Computed values

rev-vdW-DF2 run on PtAu₈ (I4/mmm) finished: density of states N(E) averaged over approximately EF ± 0.2 eV = 0.303 states/eV per atom
SCAN run on LaAuZn₂Si (Imm2), [100] axis strained uniaxially by +2.4% finished: density of states N(E) averaged over approximately EF ± 0.2 eV = 0.342 states/eV per atom
DFT-PBEsol run on Cu₃In₄Sn (P4mm) (remark: doubtful) finished: density of states N(E) averaged over approximately EF ± 0.2 eV = 0.358 states/eV per atom
DFT-HSE06 run on FeCo2Pt5Ni2 (P2/m) finished: density of states N(E) averaged over approximately EF ± 0.2 eV = 0.228 states/eV per atom, spin polarization P close to the Fermi level = -8.51 %, maximum site-projected spin moment = 3.660 μ_B
DFT-r2SCAN run on NiAs-type PtSn, +0.75% isotropic strain within the (112̄0) plane finished: density of states N(E) averaged over approximately EF ± 0.2 eV = 0.356 states/eV per atom, Fermi velocity averaged over the Fermi surface = 9.982 10⁵ m/s, total energy per atom referenced to zero strain = 1.328 meV atom⁻¹, mean in-plane stress σ∥ (positive = tensile) = 1.486 GPa
DFT-r2SCAN run on Hg4SSe3 (C2/m), on the lattice of Pb4SSe3 finished: density of states N(E) averaged over approximately EF ± 0.2 eV = 0.307 states/eV per atom
DFT-PBEsol run on Ta₈Co (I4/mmm) finished: density of states N(E) averaged over approximately EF ± 0.2 eV = 0.884 states/eV per atom, Voigt–Reuss–Hill shear modulus = 70.85 GPa, Young's modulus (Voigt–Reuss–Hill average) = 191.3 GPa, single-crystal elastic constant C11 = 316.3 GPa, single-crystal elastic constant C12 = 157.8 GPa, single-crystal elastic constant C13 = 169.2 GPa
DFT-r2SCAN run on CoPd3 (Cmmm) finished: density of states N(E) averaged over approximately EF ± 0.2 eV = 0.965 states/eV per atom, Fermi velocity averaged over the Fermi surface = 3.376 10⁵ m/s, spin polarization P close to the Fermi level = -64.94 %, maximum site-projected spin moment = 2.297 μ_B, orbital part of the moment on the most strongly magnetic element = 0.118 μ_B [experiment: CoPd3 (phase not stated): ordered moment 2 μB (for Co, neutron diffraction)]